We ran TPSS on AsAu$_4$Cs$_2$P (Amm2) and found that its ΔH$_{mix}$ relative to CsAu$_2$P (Cmcm) and CsAu$_2$As (Cmcm) is 3.746 meV/atom.